Within optB88-vdW//rev-vdW-DF2, the reaction CH3C(CH)NC* → CH3CCH* + CN* on Ni/Si-terminated NiSi(111) (remark: the same calculation in rev-vdW-DF2 missed its lab check; the surface itself rearranges) is found to have a forward barrier Ea,fwd, referenced to the adsorbed reactant of 0.68 eV.
Within rev-vdW-DF2, the reaction SiHN(C(CH3)(NCH3))(CH3)* → SiN(C(CH3)(NCH3))(CH3)* + H* on Sc/Si-terminated ScSi(010) (axes c < a < b) (remark: this method missed its lab check; the program warned about an electronic state) is found to have a forward barrier Ea,fwd, referenced to the adsorbed reactant of 0.44 eV.
Within RPBE//rev-vdW-DF2, the cyclo[CH(SiI3)CHCHCHCH](ad) → C5H5(ad) + SiI3(ad) step on the Si termination of C49-TiSi2(021) (unit cell with a < c < b) (remark: the reactant is unbound in this method, so this means little) is found to have a forward barrier Ea,fwd, referenced to the adsorbed reactant of 1.05 eV.
the reaction W(CH3)5* → W(CH3)4* + CH3* on Si-terminated tetragonal WSi2(112) was studied in rev-vdW-DF2 (remark: this method missed its lab check; further bonds break past the saddle), where its forward barrier Ea,fwd, referenced to the adsorbed reactant equals 0.09 eV.
the reaction O2* → 2 O* on Mo/Si-terminated tetragonal MoSi2(110) was studied in RPBE//rev-vdW-DF2 (remark: it probably has a faster way to split; the saddle is mainly another motion than the bond's breaking), where its forward barrier Ea,fwd, referenced to the adsorbed reactant equals 0.17 eV and its transition-state level on the energy profile, with the gas-phase reactant as zero equals -1.92 eV.
Within optB88-vdW//rev-vdW-DF2, CH3CH2I(ads) → CH2CH2I(ads) + H(ads) on the Ir(111) surface (remark: the same calculation in rev-vdW-DF2 missed its lab check; further bonds break past the saddle) is found to have a forward barrier Ea,fwd, referenced to the adsorbed reactant of 0.24 eV and a transition-state level on the energy profile, with the gas-phase reactant as zero of -0.90 eV.
Within RPBE//rev-vdW-DF2, the reaction Mo(OH)* → MoO* + H* on Mo(111) is found to have a forward barrier Ea,fwd, referenced to the adsorbed reactant of 1.04 eV.
the RuCl2(CO)* fragmentation step giving RuCl2* + CO* on an Ru(0001) slab was studied in r²SCAN+rVV10//rev-vdW-DF2 (remark: the same calculation in rev-vdW-DF2 missed its lab check), where its forward barrier Ea,fwd, referenced to the adsorbed reactant equals 0.12 eV.
Within rev-vdW-DF2, the reaction Ir(Me-amd)(CO)* → Ir(Me-amd)* + CO* on Al/Ir-terminated IrAl(110) (Me-amd: N,N'-dimethylacetamidinate) (remark: this method missed its lab check) is found to have a forward barrier Ea,fwd, referenced to the adsorbed reactant of 1.12 eV.
the reaction SiCl3N(C(CH3)(NCH(CH3)2))(CH(CH3)2)* → SiCl2N(C(CH3)(NCH(CH3)2))(CH(CH3)2)* + Cl* on Si-terminated CoSi2(111) was studied in RPBE//rev-vdW-DF2 (remark: a lower, chelated state may have been missed; the reactant is unbound in this method, so this means little), where its forward barrier Ea,fwd, referenced to the adsorbed reactant equals 1.50 eV.
the ligand dissociation step Rh(acac)(CO)2(ad) → acac(ad) + Rh(CO)2(ad) on the (111) facet of Rh (acac: acetylacetonate) was studied in optB88-vdW//rev-vdW-DF2 (remark: the same calculation in rev-vdW-DF2 missed its lab check; the barrier may be too low, as DFT didn't follow the whole path; DFT didn't follow the whole path), where its forward barrier Ea,fwd, referenced to the adsorbed reactant equals 0.98 eV and its transition-state level on the energy profile, with the gas-phase reactant as zero equals -2.29 eV.
the reaction TaBr5* → TaBr4* + Br* on Si-terminated TaSi2(10-12) was studied in r²SCAN+rVV10//rev-vdW-DF2 (remark: the same calculation in rev-vdW-DF2 missed its lab check), where its forward barrier Ea,fwd, referenced to the adsorbed reactant equals 0.21 eV and its transition-state level on the energy profile, with the gas-phase reactant as zero equals -2.01 eV.
Within rev-vdW-DF2, the loss of one F atom from adsorbed SiHF2 to the Co/Si-terminated CoSi(100) surface, leaving SiHF* and F* (remark: this method missed its lab check) is found to have a forward barrier Ea,fwd, referenced to the adsorbed reactant of 0.68 eV.
the reaction O2* → 2 O* on Pt(111) was studied in rev-vdW-DF2 (remark: this method missed its lab check), where its forward barrier Ea,fwd, referenced to the adsorbed reactant equals 0.33 eV and its transition-state level on the energy profile, with the gas-phase reactant as zero equals -0.53 eV.
Within optB88-vdW//rev-vdW-DF2, the reaction AlH(N(CH3)2)2* → Al(N(CH3)2)2* + H* on Al-terminated Al3Ti(110) (remark: the same calculation in rev-vdW-DF2 missed its lab check) is found to have a forward barrier Ea,fwd, referenced to the adsorbed reactant of 0.48 eV and a transition-state level on the energy profile, with the gas-phase reactant as zero of -2.31 eV.
the CHNH2* → NH2* + CH* reaction on nickel-terminated δ-Ni2Si(100) (axes b < a < c) was studied in rev-vdW-DF2 (remark: this method missed its lab check), where its forward barrier Ea,fwd, referenced to the adsorbed reactant equals 1.40 eV.